LiBa2AgP2 (space group P-6m2) | AM05 (remark: without LO-TO splitting) | highest-frequency Γ mode without LO–TO splitting 364 cm^-1